| Crystal | Space group | Case | Functional | Remark | Result | experiment |
|---|---|---|---|---|---|---|
| AlIn2N3 | Cmc21, No. 36 | - | DFT (LDA) | - | computed band gap 0.48 eV | - |
| NaOH (caustic soda) | P4/nmm, No. 129 | - | DFT-PBE | - | formation energy -1.31 eV/atom | NaOH (Cmcm): formation enthalpy -425.61 kJ/mol (298.15 K) |
| CdMn2O6Si | P-3m1, No. 164 | - | MACE-MPA-0 (machine-learned potential) | not the ground state | lowest optical phonon at the zone centre (negative if imaginary) -114.9 cm⁻¹ | - |
| Nb3V2CN4 | Amm2 | +4.5% biaxial strain in the (010) plane | PET-MAD-S 1.6 (machine-learned potential) | - | volume 10.9 Å³/atom | - |